Cu2SiO4 in I-42d by GGA-PBEsol -> formation energy -1.38 eV per atom
sodium cyanide (NaCN) in Pnma by r2SCAN+D4 -> formation energy -0.27 eV per atom; vs measured: NaCN (Fm-3m): formation enthalpy -89.76 kJ/mol (298 K)
YPdZn4 in R3m by MACE-MPA-0 (machine-learned potential) -> formation energy -0.41 eV per atom
HfAuCuIn in F-43m by PET-OMat-S (machine-learned potential) -> formation energy -0.29 eV per atom
niobium gallium carbide (Nb2GaC) in R3m by OFR2 -> formation energy -0.62 eV per atom
Au3Sb in I4/mmm by r²SCAN -> formation energy 0.12 eV per atom
Al2InGaAsSb3 in Amm2 by r²SCAN -> formation energy -0.25 eV per atom
ZnGeTeO6 in P312 by HSE06 (remark: doubtful: it includes the strain energy of another functional's geometry) -> formation energy -1.31 eV per atom
Sc6As2PSe3 in C2/m by SCAN (remark: doubtful: it includes the strain energy of another functional's geometry) -> formation energy -1.73 eV per atom
Pb2HgSeS2 in C2/c by r²SCAN -> formation energy -0.50 eV per atom
ScIrRhSi2 in I-4m2 by SevenNet-l3i5 (machine-learned potential) -> formation energy -1.02 eV per atom
RbSnInBr2Cl4 in C2 by HSE06 -> formation energy -1.32 eV per atom
YZn2Al in Amm2 by LDA (remark: doubtful: it includes the strain energy of another functional's geometry) -> formation energy -0.41 eV per atom
ZrAuGa2 in P4/mmm by r²SCAN -> formation energy -0.56 eV per atom
VWTiRu in F-43m by PET-OMAD-S (machine-learned potential) -> formation energy -0.12 eV per atom
RbCsZn2AsP in C2/m by GGA-PBEsol -> formation energy -0.42 eV per atom